Simulation summary

Within Boltzmann equation in r2SCAN, Ga2AgAsSe2 (space group I-4m2) is found to have an off-diagonal share of the lattice thermal conductivity at 300 K from r2SCAN Boltzmann transport of 5.54 %, a ratio of κ_L in the most conductive direction to that in the least conductive at 300 K (Boltzmann transport, r²SCAN) of 2.79, a worst-direction phonon thermal conductivity k_ph at 300 K (Boltzmann transport, r2SCAN) of 0.87 W/m·K, a mean relative phonon linewidth at 300 K (BTE, r2SCAN) of 3.62 % and an average lattice thermal conductivity at 300 K from the Boltzmann transport equation with r2SCAN of 1.92 W/m·K.
Re3W (space group P-6m2) was studied in r²SCAN, where its density equals 20.46 g/cm^3, its energy above the convex hull of competing phases equals 175 meV/atom, its cohesive energy equals 7.49 eV/atom and its N(E_F) equals 0.95 per eV per atom.
Within r²SCAN, Pd2RbSe3(0001) surface (space group P-3m1) is found to have an E_surf of 0.13 J m⁻².
Within r2SCANh, of the electrons alone, at long wavelengths, Ba2Sn3O8 (space group C2/m) is found to have a n_max − n_min of 0.077 and a refractive index of 1.843.
Ni4KP2 (space group R-3m) was studied in r²SCAN, where its incompressibility equals 88 GPa.
Within r²SCAN, YIr2O6 (space group P-31m) is found to have an incompressibility of 165 GPa.
Within r²SCAN, BaSi6N8 (space group Imm2) is found to have a fully quasi-harmonic mean linear thermal expansivity at T = 300 K computed with r2SCAN of 3.2 10⁻⁶/K and a fraction of the positive contribution to thermal expansion canceled by modes with negative Grüneisen parameters at 300 K (r2SCAN) of 2 %.
LaSrLiF6 (space group P-6) was studied in HSE06, where its calculated minimum direct energy gap equals 9.47 eV, its density equals 4.63 g/cm^3 and its energy above the convex hull of competing phases equals 49 meV/atom.
SnInPd2Ba(113) surface (space group P4/nmm) was studied in r²SCAN, where its E_surf equals 0.79 J m⁻².
SnHg2S4 (space group I-42m) was studied in Boltzmann equation in r2SCAN+rVV10, where its off-diagonal share of the lattice thermal conductivity at 300 K from r2SCAN Boltzmann transport equals 12.94 %, its ratio of κ_L in the most conductive direction to that in the least conductive at 300 K (Boltzmann transport, r²SCAN) equals 1.30, its worst-direction phonon thermal conductivity k_ph at 300 K (Boltzmann transport, r2SCAN) equals 0.71 W/m·K, its mean relative phonon linewidth at 300 K (BTE, r2SCAN) equals 5.06 % and its direction-averaged lattice thermal conductivity κ_L at 300 K from dispersion-corrected r2SCAN equals 0.777 W/m·K.
Within r²SCAN, SnGa3Cu3Se8(101) surface (space group P-4) (remark: may be polar) is found to have an E_surf of 0.46 J m⁻².
Ga3Y (space group P63/mmc) was studied in r²SCAN, where its atomic volume equals 19.2 Å3/atom.